Calculated properties

With r²SCAN+D3(BJ)-ATM, we obtain for the point defect $\mathrm{Zn_{Ga}}$ in chalcopyrite silver gallium diselenide (I$\bar{4}$2d) (on 1 of 10 sublattice sites) a substitutional energy of 0.7 eV.
Calculations on the point defect $\mathrm{Sn_{Sb}}$ in GaIn$_{3}$As$_{2}$Sb$_{2}$ (Pmm2) (on 1 of 8 sublattice sites) with HSE (remark: doubtful: it includes the strain energy of another functional's geometry) yield a substitutional energy of 1.2 eV.
With r²SCAN, we obtain for the point defect $\mathrm{P_{S}}$ in Al$_{2}$Ag$_{2}$STe$_{3}$ (C2) (on 1 of 6 sublattice sites) a substitutional energy of 1.9 eV.
With GGA-PBEsol, we obtain for the point defect $\mathrm{Sc_{Ta}}$ (site 1 of 3) in Nb$_{5}$Ta$_{3}$C$_{4}$ (P3m1) (on 1 of 12 sublattice sites) a substitutional energy of 0.6 eV.
Calculations on the point defect $\mathrm{B_{C}}$ (site 3 of 3) in Ta$_{6}$C$_{3}$N (R3) (on 1 of 12 sublattice sites) with GGA-PBEsol yield a substitutional energy of 0.4 eV.
With GAM, we obtain for the point defect $\mathrm{As_{Ge}}$ (next to 1 Si and 3 Sn) in Sn$_{7}$Ge$_{2}$Si$_{5}$ (R3m) (on 1 of 6 sublattice sites) (remark: doubtful: it includes the strain energy of another functional's geometry) a substitutional energy of 0.4 eV.
Calculations on the point defect $\mathrm{Bi_{Ge}}$ in thortveitite-type scandium digermanate (C2/m) (on 1 of 6 sublattice sites) with HSE yield a substitutional energy of 4.7 eV.
With r²SCAN, we obtain for the point defect $\mathrm{Pb_{Sn}}$ in SrSnO$_{3}$ (strontium tin oxide) (R$\bar{3}$c) (on 1 of 8 sublattice sites) a substitutional energy of 3.0 eV.
Calculations on the point defect $\mathrm{P_{Se}}$ (site 4 of 4) in ReMo$_{3}$Se$_{8}$ (Imm2) (on 1 of 16 sublattice sites) with HSE06+D3(BJ) (remark: doubtful: it includes the strain energy of another functional's geometry) yield a substitutional energy of -0.2 eV.
Calculations on the point defect $\mathrm{Re_{Ta}}$ in γ-Ta$_{2}$Ba$_{4}$O$_{9}$ (P6$_{3}$/m) (on 1 of 4 sublattice sites) with rMS-RPBEl (remark: doubtful: it includes the strain energy of another functional's geometry) yield a substitutional energy of 6.1 eV.
Calculations on the point defect $\mathrm{As_{S}}$ (site 2 of 2) in Hf$_{5}$S$_{4}$Se$_{6}$ (P$\bar{1}$) (on 1 of 8 sublattice sites) with DFT-LDA (remark: doubtful: it includes the strain energy of another functional's geometry) yield a substitutional energy of 2.6 eV.
With r²SCAN, we obtain for S substituting for F in BaCuSeF (P4/nmm) (1 in 8) a substitutional energy of 5.3 eV.
With MACE-MPA-0 (machine-learned potential), we obtain for the point defect $\mathrm{Cd_{Ga}}$ in GaInBa$_{2}$O$_{5}$ (Ima2) (on 1 of 4 sublattice sites) a substitutional energy of 3.4 eV.
Calculations on Ag substituting for Au in BaAuCu (P-6m2) (1 in 8) with GGA-PBEsol yield a substitutional energy of 0.9 eV.
Calculations on the point defect $\mathrm{Bi_{Y}}$ (12-fold site) in Y$_{8}$Te (P$\bar{6}$2m) (on 1 of 24 sublattice sites) with r²SCAN+rVV10 yield a substitutional energy of -0.7 eV.
With rMS-RPBEl, we obtain for the point defect $\mathrm{Ni_{Pd}}$ in AgPd$_{2}$Sc$_{2}$ (P4/mbm) (on 1 of 12 sublattice sites) (remark: doubtful: it includes the strain energy of another functional's geometry) a substitutional energy of 0.8 eV.
With GGA-PBEsol, we obtain for I substituting for S in K2Na2SSe (P4mm) (1 in 4) (remark: doubtful) a substitutional energy of 1.1 eV.
With r²SCAN+rVV10+SOC, we obtain for Pb substituting for Sn in rock-salt SnSe (Fm-3m) (1 in 16) a substitutional energy of -0.2 eV.
Calculations on the point defect $\mathrm{Ti_{La}}$ (site 1 of 2) in triclinic W$_{2}$La$_{2}$O$_{9}$ (on 1 of 4 sublattice sites) with r²SCAN yield a substitutional energy of 4.5 eV.
With r²SCAN, we obtain for the point defect $\mathrm{Au_{Hg}}$ (site 2 of 2) in Hg$_{3}$SnSe$_{4}$ (I$\bar{4}$2m) (on 1 of 12 sublattice sites) a substitutional energy of 0.5 eV.
With PET-OMat-S (machine-learned potential), we obtain for the point defect $\mathrm{La_{Ca}}$ in Sn$_{2}$Rh$_{3}$Ca (P6mm) (on 1 of 6 sublattice sites) a substitutional energy of -1.1 eV.
Calculations on the point defect $\mathrm{Br_{P}}$ in MoP (molybdenum monophosphide) (P3m1) (on 1 of 18 sublattice sites) with optPBE-vdW (remark: doubtful: it includes the strain energy of another functional's geometry) yield a substitutional energy of 3.5 eV.
Calculations on the point defect $\mathrm{Sc_{Hf}}$ in AlPtRhHf (I$\bar{4}$m2) (on 1 of 8 sublattice sites) with GGA-PBEsol yield a substitutional energy of -0.4 eV.
With SevenNet-0 (machine-learned potential), we obtain for the point defect $\mathrm{Ge_{Ga}}$ (8-fold site) in Ga$_{3}$ZnPt$_{4}$Y$_{2}$ (C222) (on 1 of 9 sublattice sites) a substitutional energy of 0.2 eV.
Calculations on Li substituting for Ti in TiS (P63/mmc) (1 in 18) with r²SCAN yield a substitutional energy of 0.2 eV.
Calculations on the point defect $\mathrm{I_{S}}$ in Al$_{4}$TeSe$_{2}$S (P3m1) (on 1 of 4 sublattice sites) with rev-vdW-DF2 (remark: doubtful: the cell, or its vacuum, may be too small for this result) yield a substitutional energy of 1.4 eV.
With HSE, we obtain for the point defect $\mathrm{Si_{N}}$ (site 3 of 4) in NbSr$_{2}$N$_{3}$ (C2/c) (on 1 of 12 sublattice sites) a substitutional energy of 3.5 eV.
Calculations on the point defect $\mathrm{Sb_{Ge}}$ (10-fold site) in Ti$_{3}$HfGe$_{2}$Si$_{6}$ (C2) (on 1 of 6 sublattice sites) with GGA-PBEsol yield a substitutional energy of 0.7 eV.
Calculations on the point defect $\mathrm{Ga_{Si}}$ (site 1 of 4) in TiW$_{2}$HfSi$_{4}$ (Pm) (on 1 of 16 sublattice sites) with MACE-MPA-0 (machine-learned potential) (remark: doubtful: it relaxed to a cell whose proportions differ from the given one's by over 8%) yield a substitutional energy of 0.0 eV.
With r²SCAN+rVV10, we obtain for the point defect $\mathrm{Hf_{Ni}}$ in wolframite-type nickel(II) molybdate (on 1 of 4 sublattice sites) (remark: not the ground state) a substitutional energy of -5.6 eV.
With HSE, we obtain for the point defect $\mathrm{As_{Sn}}$ in Sn$_{6}$Cu$_{5}$Au (R$\bar{3}$) (on 1 of 12 sublattice sites) a substitutional energy of 0.3 eV.
With HSE, we obtain for the point defect $\mathrm{Zn_{Al}}$ (next to 3 Ag and 9 Al) in Al$_{2}$CuAg (P3m1) (on 1 of 18 sublattice sites) a substitutional energy of 0.1 eV.